When an In atom (bonded to 4 O; 3.68 Å from the defect) at interstitial H (charge -1; as H on metal; nearest metals In at 1.8 Å, In at 1.9 Å, Ga at 3.1 Å, Ga at 3.3 Å and In at 3.3 Å) in amorphous In-Ga-Zn oxide (In:Ga:Zn = 10:1:1) is calculated with r²SCAN (remark: not checked against measurements; a learned potential made the glass; usually not the lowest form at this charge; includes a lasting rearrangement of the glass; without the cell's charged background, about 0.2 eV higher per unit of positive charge; with the core hole its sign may differ), the initial-state In 1s binding-energy shift (relative to its element's mean in the defect-free film) is 0.41 eV and the initial-state In 1s binding-energy shift (relative to the same atom without the defect) is 0.01 eV.

We ran r²SCAN on an In atom (with a share of the trapped electrons; neighbours O at 2.06, 2.09 and 2.24 Å; nearest metal Ga at 2.66 Å; 3.84 Å from the defect) at an O vacancy holding one H (charge -1; as H on metal; the missing O was bonded to 2 In and 1 Ga; nearest metals Ga at 1.7 Å, In at 2.1 Å, Zn at 2.7 Å, In at 3.4 Å and Zn at 3.5 Å) in a-In–Ga–Zn–O with cation ratio In:Ga:Zn = 4:2:3 (remark: not checked against measurements; a learned potential made the glass; it may ionize in a larger cell; metals trap two of the electrons, and in HSE06 such forms are almost never as stable as charge +1; includes a lasting rearrangement of the glass; without the cell's charged background, about 0.2 eV higher per unit of positive charge; with the core hole its sign may differ) and found that its initial-state In 1s binding-energy shift (relative to its element's mean in the defect-free film) is 0.02 eV and its initial-state In 1s binding-energy shift (relative to the same atom without the defect) is 0.25 eV.

We ran r²SCAN on an In atom (bonded to 6 O; to 7 O without the defect; 2.39 Å from the defect) at an O vacancy (charge +2; the missing O was bonded to 3 In and 1 Ga; nearest metals Ga at 2.1 Å, In at 2.4 Å, In at 2.6 Å, Ga at 3.2 Å and In at 3.3 Å) in indium gallium oxide (amorphous, 2 In per 1 Ga) (remark: not checked against measurements; a learned potential made the glass; without the cell's charged background, about 0.2 eV higher per unit of positive charge; with the core hole its sign may differ) and found that its initial-state In 1s binding-energy shift (relative to its element's mean in the defect-free film) is 0.03 eV and its initial-state In 1s binding-energy shift (relative to the same atom without the defect) is 0.01 eV.

When an In atom (bonded to 5 O; to 6 O without the defect; 2.45 Å from the defect) at an O vacancy (charge +2; the missing O was bonded to 2 In, 1 Ga and 1 Zn; nearest metals In at 2.4 Å, In at 2.5 Å, Zn at 2.6 Å, Ga at 2.8 Å and Zn at 2.9 Å) in a-In–Ga–Zn–O with cation ratio In:Ga:Zn = 2:1:3 is calculated with r²SCAN (remark: not checked against measurements; a learned potential made the glass; without the cell's charged background, about 0.2 eV higher per unit of positive charge; with the core hole its sign may differ), the initial-state In 1s binding-energy shift (relative to its element's mean in the defect-free film) is -0.09 eV and the initial-state In 1s binding-energy shift (relative to the same atom without the defect) is 0.24 eV.

When an In atom (bonded to 6 O; to 5 O without the defect; 2.76 Å from the defect) at interstitial H (charge -1; as a hydroxyl; nearest metals Ga at 2.5 Å, Ga at 2.6 Å, In at 2.7 Å, In at 2.7 Å and In at 2.8 Å) in a-In–Ga–Zn–O with cation ratio In:Ga:Zn = 2:1:1 is calculated with r²SCAN (remark: not checked against measurements; a learned potential made the glass; metals trap two of the electrons, and in HSE06 such forms are almost never as stable as charge +1; includes a lasting rearrangement of the glass; without the cell's charged background, about 0.2 eV higher per unit of positive charge; with the core hole its sign may differ), the initial-state In 1s binding-energy shift (relative to its element's mean in the defect-free film) is -0.23 eV and the initial-state In 1s binding-energy shift (relative to the same atom without the defect) is -0.27 eV.

We ran r²SCAN on an In atom (bonded to 5 O; 3.54 Å from the defect) at an O vacancy (charge 0; the missing O was bonded to 2 In, 1 Ga and 1 Zn; nearest metals Ga at 1.6 Å, In at 1.8 Å, Zn at 2.3 Å, In at 2.7 Å and In at 3.5 Å) in a-In–Ga–Zn–O with cation ratio In:Ga:Zn = 5:1:6 (remark: not checked against measurements; a learned potential made the glass; with the core hole its sign may differ) and found that its initial-state In 1s binding-energy shift (relative to its element's mean in the defect-free film) is 0.02 eV and its initial-state In 1s binding-energy shift (relative to the same atom without the defect) is 0.11 eV.

When an In atom (bonded to 5 O; 2.77 Å from the defect) at interstitial H (charge -1; as a hydroxyl; nearest metals Ga at 2.5 Å, In at 2.6 Å, In at 2.8 Å, In at 2.9 Å and In at 3.0 Å) in indium gallium oxide (amorphous, 1 In per 1 Ga) is calculated with r²SCAN (remark: not checked against measurements; a learned potential made the glass; metals trap two of the electrons, and in HSE06 such forms are almost never as stable as charge +1; includes a lasting rearrangement of the glass; without the cell's charged background, about 0.2 eV higher per unit of positive charge; with the core hole its sign may differ), the initial-state In 1s binding-energy shift (relative to its element's mean in the defect-free film) is -0.04 eV and the initial-state In 1s binding-energy shift (relative to the same atom without the defect) is 0.02 eV.

We ran r²SCAN on an In atom (bonded to 5 O; 2.65 Å from the defect) at interstitial H (charge -1; as a hydroxyl; nearest metals In at 2.6 Å, In at 2.7 Å, In at 3.0 Å, In at 3.0 Å and In at 3.1 Å) in amorphous In-Ga-Zn oxide (In:Ga:Zn = 3:1:2) (remark: not checked against measurements; a learned potential made the glass; the structure isn't a minimum in HSE06; it may ionize in a larger cell; metals trap two of the electrons, and in HSE06 such forms are almost never as stable as charge +1; includes a lasting rearrangement of the glass; without the cell's charged background, about 0.2 eV higher per unit of positive charge; with the core hole its sign may differ) and found that its initial-state In 1s binding-energy shift (relative to its element's mean in the defect-free film) is 0.14 eV and its initial-state In 1s binding-energy shift (relative to the same atom without the defect) is -0.29 eV.

When an In atom (with a share of the trapped electrons; neighbours O at 2.08, 2.09 and 2.20 Å; nearest metal In at 2.75 Å; 2.76 Å from the defect) at interstitial H (charge -1; as a hydroxyl; nearest metals Zn at 2.4 Å, Ga at 2.4 Å, Zn at 2.5 Å, In at 2.7 Å and In at 2.8 Å) in amorphous InGaZnO4 is calculated with r²SCAN (remark: not checked against measurements; a learned potential made the glass; metals trap two of the electrons, and in HSE06 such forms are almost never as stable as charge +1; without the cell's charged background, about 0.2 eV higher per unit of positive charge; with the core hole its sign may differ), the initial-state In 1s binding-energy shift (relative to its element's mean in the defect-free film) is 0.21 eV and the initial-state In 1s binding-energy shift (relative to the same atom without the defect) is 0.21 eV.

We ran r²SCAN on an In atom (bonded to 5 O; 2.72 Å from the defect) at interstitial H (charge -1; as a hydroxyl; nearest metals In at 2.4 Å, In at 2.7 Å, In at 2.7 Å, In at 2.7 Å and In at 2.8 Å) in indium zinc oxide (amorphous, 5 In per 1 Zn) (remark: not checked against measurements; a learned potential made the glass; it may ionize in a larger cell; metals trap two of the electrons, and in HSE06 such forms are almost never as stable as charge +1; without the cell's charged background, about 0.2 eV higher per unit of positive charge; with the core hole its sign may differ) and found that its initial-state In 1s binding-energy shift (relative to its element's mean in the defect-free film) is -0.19 eV and its initial-state In 1s binding-energy shift (relative to the same atom without the defect) is -0.30 eV.

We ran r²SCAN on an In atom (bonded to 6 O; 3.71 Å from the defect) at an O vacancy holding one H (charge +1; as H on metal; the missing O was bonded to 3 In and 1 Zn; nearest metals In at 2.0 Å, In at 2.2 Å, Zn at 2.2 Å, In at 2.7 Å and In at 3.5 Å) in a-In–Ga–Zn–O with cation ratio In:Ga:Zn = 5:1:3 (remark: not checked against measurements; a learned potential made the glass; without the cell's charged background, about 0.2 eV higher per unit of positive charge; with the core hole its sign may differ) and found that its initial-state In 1s binding-energy shift (relative to its element's mean in the defect-free film) is -0.14 eV and its initial-state In 1s binding-energy shift (relative to the same atom without the defect) is -0.04 eV.

When an In atom (bonded to 6 O; 3.85 Å from the defect) at interstitial H (charge -1; as a hydroxyl; nearest metals In at 2.6 Å, In at 2.6 Å, In at 3.2 Å, Ga at 3.2 Å and In at 3.3 Å) in indium gallium oxide (amorphous, 3 In per 1 Ga) is calculated with r²SCAN (remark: not checked against measurements; a learned potential made the glass; it may ionize in a larger cell; metals trap two of the electrons, and in HSE06 such forms are almost never as stable as charge +1; without the cell's charged background, about 0.2 eV higher per unit of positive charge; with the core hole its sign may differ), the initial-state In 1s binding-energy shift (relative to its element's mean in the defect-free film) is -0.30 eV and the initial-state In 1s binding-energy shift (relative to the same atom without the defect) is 0.04 eV.